DFT results

crystal; symmetry; case; method; remark; relative energy vs. the Cm ordering with 46% heteroatomic pairs [meV/atom]
Hg2Zn3Se2STe2; P1, no. 1; P1 order with 59% unlike pairs; SCAN+rVV10; doubtful: it includes the strain energy of another functional's geometry; 2.469